PET-MAD-S 1.6 (machine-learned potential) run on SiGe4C7 [Cm] (remark: doubtful: the cell and its end members may not have kept one structure) finished: energy of mixing ΔE_mix (reference states: Si5C7 and Ge5C7, both in space group Cm) = 99.90 meV atom⁻¹